r2SCAN+rVV10 gives the Au (111) [Fm-3m]/Ga2O3 (0001) [R-3c] interface (remark: this method failed a lab check: work of separation) a work of separation of 1.00 J/m².
r2SCAN+rVV10 gives the Cu2S (102) [P43212]/InSe (0001) [P-6m2] interface a work of separation of 0.501 J/m², a shortest distance across of 2.48 Å and an interface dipole of 0.583 eV.
r2SCAN+rVV10 predicts that P4/nmm LiOH(001) on P21/c TaON(100) has a work of separation of 0.286 J/m², a shortest distance across of 1.95 Å and an interface dipole of -0.367 eV.
r2SCAN+rVV10 predicts that the Mg (0001) [P63/mmc]/Cd (0001) [P63/mmc] interface has a work of separation of 0.958 J/m², a shortest distance across of 2.92 Å and a contact potential of -0.0171 eV.
r2SCAN+rVV10 gives F-43m GaAs(110) on R-3m KSmS2(10-14) a work of separation of 0.542 J/m², a shortest distance across of 2.44 Å and an interface dipole of 1.36 eV.
r2SCAN+rVV10 predicts that the HfO2 (011) [Pbca]/LiCoO2 (0001) [R-3m] interface has a work of separation of 2.05 J/m², a shortest distance across of 1.81 Å and an interface dipole of 2.92 eV.
r2SCAN+rVV10 predicts that F-43m ZnSe(110) on Fm-3m Ba2MgWO6(110) has a work of separation of 0.652 J/m², a shortest distance across of 1.96 Å and an interface dipole of 1.14 eV.
r2SCAN+rVV10 predicts that the Rb2Se (110) [Fm-3m]/Cu3NbSe4 (110) [P-43m] interface, coincidence cell 2 has a work of separation of 0.668 J/m², a shortest distance across of 2.26 Å and an interface dipole of -0.782 eV.
r2SCAN+rVV10 gives the V (111) [Im-3m]/MgI2 (0001) [P-3m1] interface (remark: this method failed a lab check: work of separation) a work of separation of 0.612 J/m².
r2SCAN+rVV10 gives the ZrS3 (001) [P21/m]/Lu2O3 (110) [Ia-3] interface a work of separation of 0.549 J/m², a shortest distance across of 2.90 Å and an interface dipole of 0.0223 eV.
r2SCAN+rVV10 gives a Cu3Au (111) coating on rock salt-structured TiN (110) a work of separation of 2.65 J/m², a work of adhesion (at most twice the metal's surface energy) of 2.65 J/m², a contact angle of 51.0 degrees and a spacing of 2.14 Å.
r2SCAN+rVV10 predicts that the ZnSe (110) [F-43m]/LaScO3 (100) [Pnma] interface has a work of separation of 1.18 J/m², a shortest distance across of 1.95 Å and an interface dipole of 1.33 eV.
r2SCAN+rVV10 gives the ZrO2 (001) [P42/nmc]/Cd2GeAs4 (001) [Pnma] interface a work of separation of 0.634 J/m², a shortest distance across of 2.32 Å and an interface dipole of 0.346 eV.
r2SCAN+rVV10 predicts that P-6m2 NbN(10-10) on Fm-3m AgBr(100) (remark: this method failed a lab check: work of separation) has a work of separation of 0.523 J/m².
r2SCAN+rVV10 gives Pnma NaMgF3(010) on I41/a SrMoO4(001) a work of separation of 1.18 J/m², a shortest distance across of 2.09 Å and an interface dipole of 0.317 eV.
r2SCAN+rVV10 predicts that the CdF2 (111) [Fm-3m]/SnO2 (100) [P42/mnm] interface has a work of separation of 1.51 J/m², a shortest distance across of 2.05 Å and an interface dipole of -1.26 eV.
r2SCAN+rVV10 predicts that Fm-3m PbTe(100) on Ibam Ba2ZnSb2(010) has a work of separation of 0.606 J/m², a shortest distance across of 3.20 Å and an interface dipole of 1.36 eV.
r2SCAN+rVV10 predicts that P4/mmm TiAl(101) on Pmc21 AlGaN2(100) [wurtzite (11-20)] (remark: this method failed a lab check: work of separation) has a work of separation of 2.69 J/m².
r2SCAN+rVV10 predicts that Fm-3m SrO(100) on I4mm Pb2ZrTiO6(110) [perovskite (100)] has a work of separation of 1.15 J/m², a shortest distance across of 1.94 Å and an interface dipole of -2.30 eV.
r2SCAN+rVV10 gives the Rh2P (110) [Fm-3m]/AlN (11-20) [P63mc] interface (remark: this method failed a lab check: work of separation) a work of separation of 2.00 J/m².
r2SCAN+rVV10 predicts that the BaHI (001) [P4/nmm]/AgAlTe2 (101) [I-42d] interface has a work of separation of 0.162 J/m², a shortest distance across of 3.08 Å and an interface dipole of -0.232 eV.
r2SCAN+rVV10 predicts that the Cu3Au (100) [Pm-3m]/LaS (100) [Fm-3m] interface has a work of separation of 1.74 J/m², a shortest distance across of 2.89 Å and a contact potential of 2.83 eV.
r2SCAN+rVV10 predicts that the TeO3 (01-12) [R-3c]/LiCl (100) [Fm-3m] interface has a work of separation of 0.891 J/m², a shortest distance across of 1.95 Å and an interface dipole of 1.30 eV.
r2SCAN+rVV10 gives the Ca3PN (110) [Pm-3m]/Ca4As2O (001) [I4/mmm] interface a work of separation of 1.07 J/m², a shortest distance across of 2.43 Å and an interface dipole of -1.35 eV.